First-principles data

With LDA, we obtain for MoRu intermetallic (space group #187) (under uniaxial strain of -1% in the [11$\bar{2}$0] direction) an electronic density of states near the Fermi level (within about 0.2 eV) of 0.885 states/eV per atom and a Fermi-surface average of v$_{F}$ of 5.172 10⁵ m/s.
Calculations on AlB2-type yttrium diboride with rev-vdW-DF2 yield an electronic density of states near the Fermi level (within about 0.2 eV) of 0.325 states/eV per atom, a Fermi-surface average of v$_{F}$ of 6.031 10⁵ m/s, a G$_{Hill}$ of 152.1 GPa, a polycrystalline Young's modulus (Hill) of 349.6 GPa, an elastic stiffness c11 of 359.9 GPa and an elastic stiffness c12 of 51.60 GPa.
Calculations on Fe$_{2}$RuPd intermetallic (space group #123) (fixed Fe$_{2}$CoPd cell) with PBE yield an electronic density of states near the Fermi level (within about 0.2 eV) of 1.246 states/eV per atom, a Fermi-surface average of v$_{F}$ of 2.639 10⁵ m/s, a near-E$_{F}$ spin polarization of -18.45 % and a maximum atom-resolved spin moment of 2.403 Bohr magnetons.
Calculations on the titanium tantalum niobium carbide TiTaNbC$_{3}$ (space group #107) with MS2 yield an electronic density of states near the Fermi level (within about 0.2 eV) of 0.324 states/eV per atom.
With r²SCAN, we obtain for Ag$_{3}$In$_{4}$ intermetallic (space group #139) (+1.5% [001] uniaxial strain, lateral dimensions fixed) an electronic density of states near the Fermi level (within about 0.2 eV) of 0.353 states/eV per atom, an E$_{strained}$ − E$_{unstrained}$ of 1.025 meV atom⁻¹ and a uniaxial stress (tension positive) of 0.887 GPa.
With LDA, we obtain for V$_{3}$Pb intermetallic (space group #223) (fixed V$_{3}$Ge cell) an electronic density of states near the Fermi level (within about 0.2 eV) of 1.375 states/eV per atom.
With PBE, we obtain for TaNb3C2N2 (space group R-3m) (+1.6% biaxial strain in the (0001) plane) an electronic density of states near the Fermi level (within about 0.2 eV) of 0.416 states/eV per atom, an E$_{strained}$ − E$_{unstrained}$ of 8.659 meV atom⁻¹ and a mean in-plane stress σ$_{∥}$ (positive = tensile) of 7.977 GPa.
With PBEsol, we obtain for W (space group Im-3m) an electronic density of states near the Fermi level (within about 0.2 eV) of 0.453 states/eV per atom, a Fermi-surface average of v$_{F}$ of 8.066 10⁵ m/s, a G$_{Hill}$ of 157.4 GPa, a polycrystalline Young's modulus (Hill) of 406.4 GPa, an elastic stiffness c11 of 548.1 GPa and an elastic stiffness c12 of 212.9 GPa. When it is measured, the shear modulus is 160.6 GPa (bcc), the Young's modulus is 415 GPa (polycrystal, annealed, 99.5 wt% W), the C11 is 517 GPa (single crystal, 298 K) and the C12 is 205 GPa (cubic, single crystal, 298 K, adiabatic).
With r²SCAN, we obtain for α-Pd3Mg (space group I4/mmm) an electronic density of states near the Fermi level (within about 0.2 eV) of 0.804 states/eV per atom.
Calculations on AuCuAl$_{2}$ intermetallic (space group #164) with PBE yield an electronic density of states near the Fermi level (within about 0.2 eV) of 0.388 states/eV per atom and a Fermi-surface average of v$_{F}$ of 9.724 10⁵ m/s.
With r²SCAN, we obtain for AgAl$_{3}$ intermetallic (space group #221) an electronic density of states near the Fermi level (within about 0.2 eV) of 0.322 states/eV per atom and a Fermi-surface average of v$_{F}$ of 13.91 10⁵ m/s.
Calculations on RhPd intermetallic (space group #123) (-3.6% [110] uniaxial strain, lateral dimensions fixed) with SCAN yield an electronic density of states near the Fermi level (within about 0.2 eV) of 1.581 states/eV per atom, a Fermi-surface average of v$_{F}$ of 3.879 10⁵ m/s, an E$_{strained}$ − E$_{unstrained}$ of 21.52 meV atom⁻¹ and a uniaxial stress (tension positive) of -13.71 GPa.
With BLYP, we obtain for the ruthenium cobalt platinum silicide RuCo$_{2}$PtSi$_{4}$ (space group #166) an electronic density of states near the Fermi level (within about 0.2 eV) of 0.469 states/eV per atom.
With r²SCAN, we obtain for Ti2AlN (space group P63/mmc) (-0.8% biaxial strain in the (0001) plane) an electronic density of states near the Fermi level (within about 0.2 eV) of 0.453 states/eV per atom.
With WC, we obtain for AgCd (space group Pm-3m) an electronic density of states near the Fermi level (within about 0.2 eV) of 0.253 states/eV per atom and a Fermi-surface average of v$_{F}$ of 15.17 10⁵ m/s.
With PBEsol, we obtain for CuZr2 (space group C2/m) (-1.2% biaxial strain in the (010) plane) an electronic density of states near the Fermi level (within about 0.2 eV) of 0.994 states/eV per atom, an E$_{strained}$ − E$_{unstrained}$ of 2.727 meV atom⁻¹ and a mean in-plane stress σ$_{∥}$ (positive = tensile) of -2.006 GPa.
With PBEsol, we obtain for face-centered cubic elemental silver an electronic density of states near the Fermi level (within about 0.2 eV) of 0.276 states/eV per atom and a Fermi-surface average of v$_{F}$ of 13.85 10⁵ m/s.
With revPBE, we obtain for ZrGeSb (space group #129) (sheared by +4.5% between the [100] and [001] axes) an electronic density of states near the Fermi level (within about 0.2 eV) of 0.348 states/eV per atom.
With PBE, we obtain for the tantalum sulfide Ta$_{2}$S$_{5}$ (space group #65) an electronic density of states near the Fermi level (within about 0.2 eV) of 0.537 states/eV per atom.
With PBE, we obtain for the platinum palladium nickel silicide PtPd$_{2}$Ni$_{3}$Si$_{3}$ (space group #38) (biaxially strained by +0.8% in the (010) plane) an electronic density of states near the Fermi level (within about 0.2 eV) of 0.257 states/eV per atom, an E$_{strained}$ − E$_{unstrained}$ of 1.043 meV atom⁻¹ and a mean in-plane stress σ$_{∥}$ (positive = tensile) of 1.620 GPa.
Calculations on TiTaAl$_{6}$ intermetallic (space group #65) with PBE yield an electronic density of states near the Fermi level (within about 0.2 eV) of 0.299 states/eV per atom.
Calculations on RhCu intermetallic (space group #51) (+2.4% [010] uniaxial strain, lateral dimensions fixed) with PBE yield an electronic density of states near the Fermi level (within about 0.2 eV) of 1.241 states/eV per atom, a Fermi-surface average of v$_{F}$ of 2.612 10⁵ m/s, a near-E$_{F}$ spin polarization of -18.37 % and a maximum atom-resolved spin moment of 0.710 Bohr magnetons.
Calculations on elemental antimony (space group #221) with PBEsol+D3(BJ) (remark: doubtful) yield an electronic density of states near the Fermi level (within about 0.2 eV) of 0.455 states/eV per atom.
With optB88-vdW, we obtain for hcp In (space group P63/mmc) an electronic density of states near the Fermi level (within about 0.2 eV) of 0.473 states/eV per atom and a Fermi-surface average of v$_{F}$ of 12.39 10⁵ m/s.